Within GGA-PBEsol, orthorhombic TaZrMo2P4 (Pmm2, No. 25) (remark: without LO-TO splitting) is found to have an ω_max(Γ) of 428 cm⁻¹. InAl2N3 (Cmc21) was studied in PET-OMAD-S (machine-learned potential), where its Debye temperature derived from elastic moduli equals 625.4 K. Within HSE, hexagonal BaCdGa (P63/mmc, No. 194) (in the BaCdSn lattice) is found to have a calculated band-gap energy of 0.00 eV. B2 TiCo (Pm-3m) was studied in r²SCAN, where its magnetization M equals 0.43 μ_B/atom.